Compound & System & Method & Remark & Result \\
\hline
clean AlN(000$\bar{1}$) 2x2, Al adatom model & reaction Zn(C2H5)2(g) → ZnC2H5* + C2H5* (dissociative adsorption; ZnC2H5 goes to the N rest atom and C2H5 to the Al adatom) at an adatom and the nearest rest atom (bare Al and bare N), surface cell area 1.00 nm² & r2SCAN+rVV10 & - & ΔE$_{ZPE}$ of adsorption, prior to reaction -0.03 eV; zero-point energy correction to the reaction energy from the separated reactants to the product -0.02 eV \\
clean (001) facet of m-HfO$_2$ & etch step Cl2(g) → Cl (on 1 Hf and 1 O) + Cl (on 2 Hf), with the surface's Hf-O formed, and Hf-O parted (Cl2 breaking its Cl-Cl bond), surface unit cell of 1.06 nm² & r2SCAN+rVV10 & the surface is metastable, as it has a lower form & zero-point vibrational energy correction to the adsorption energy before reaction 0.03 eV; zero-point energy correction to the reaction energy, from separated reactants to product 0.03 eV \\
clean Pt(111) & reaction Ti(NMe2)4 → Ti(NMe2)3* + NMe2* (dissociative adsorption), surface cell area 1.07 nm² & r2SCAN+rVV10 & its electronic state is in doubt & ΔE$_{ZPE}$ of adsorption, prior to reaction 0.02 eV \\
otherwise hydrogen-terminated Ge(001) 2x1 surface & reaction Al(CH3)3(g) → Al(CH3)2* + CH3* (dissociative adsorption) at the two atoms of one dimer (bare Ge and bare Ge), surface cell area 2.56 nm² & r2SCAN+rVV10 & - & ΔE$_{ZPE}$ of adsorption, prior to reaction 0.04 eV; zero-point energy correction to the reaction energy from the separated reactants to the product 0.09 eV \\